## calcite-type aluminium orthoborate
DD-r2SCANH results
bandgap difference (lowest direct − fundamental, DD-r2SCANH): 0.11 eV

## nordenskiöldine (B2CaO6Sn)
DD-r2SCANH with spin-orbit coupling results
bandgap difference (lowest direct − fundamental, DD-r2SCANH): 0.37 eV

## titanium dichloride oxide (space group Imm2)
DD-r2SCANH results
bandgap difference (lowest direct − fundamental, DD-r2SCANH): 0.06 eV

## 2H-cadmium diiodide
DD-r2SCANH with spin-orbit coupling results
bandgap difference (lowest direct − fundamental, DD-r2SCANH): 0.36 eV

## Li3VO4 (space group Pmn21)
DD-r2SCANH results
bandgap difference (lowest direct − fundamental, DD-r2SCANH): 0.07 eV

## IO4Y3 (space group Cmcm)
DD-r2SCANH with spin-orbit coupling results
bandgap difference (lowest direct − fundamental, DD-r2SCANH): 0.16 eV

## orthorhombic perovskite scandium orthoaluminate
DD-r2SCANH results
bandgap difference (lowest direct − fundamental, DD-r2SCANH): 0.17 eV

## lithium indate (space group I4_1/amd)
DD-r2SCANH with spin-orbit coupling results
bandgap difference (lowest direct − fundamental, DD-r2SCANH): 0.72 eV